First-principles data

formula; space group; case; functional; remark; lowest principal value of the saddle's elastic dipole less the ground state's orientation average (positive if it expands the crystal) [eV]; middle principal value of the saddle's elastic dipole less the ground state's orientation average (positive if it expands the crystal) [eV]; highest principal value of the saddle's elastic dipole less the ground state's orientation average (positive if it expands the crystal) [eV]
C-type yttrium(III) oxide; -; diffusion of interstitial Ga, path: the lowest for long-range travel, charge +3; HSE06; not checked against measurements; -11.8; -0.6; 1.7
zincblende aluminium arsenide; F-43m; diffusion of interstitial Ag, path: the lowest for long-range travel, charge +1; PBEsol; "a rival form or path lies close; not checked against measurements"; 0.0; 3.0; 3.0